First-principles data

crystal; symmetry; case; method; calculated direct gap Eg,dir [eV]
BaSrCaMgSi2O8; P3m1; -1.5% uniaxial strain along [0001]; PBE0@PBE; 7.293
InGaAl2O6; #8; -; PBE+D3; 3.080